First-principles data

EV93 run on Cd2Pb3S5 [R3m] finished: electron band mass = 0.31 m0
HSE06+D3 run on CFC-12 [Fdd2], at 1 GPa finished: electron band mass = 2.43 m0
DFT (PBEsol) run on Ta2Mg2O7 [C2/m] finished: electron band mass = 1.72 m0
DFT-LDA run on N [P42/mnm] finished: electron band mass = 1.22 m0
DFT (PBEsol) run on ZnNa2Br4 [Cmmm], +2% biaxial strain in the (001) plane, other dimensions held finished: electron band mass = 0.37 m0
HSE06+D3(BJ) run on C4MnNS5 [C2/c] finished: electron band mass = 2.00 m0
hybrid DFT (HSE06) run on FeSbTe [P21/c], +2.25% uniaxial strain along [100], other dimensions held (remark: doubtful) finished: electron band mass = 0.97 m0
r2SCAN+SOC run on trirutile-type magnesium tantalate, -1.5% uniaxial strain along [110] finished: electron band mass = 1.49 m0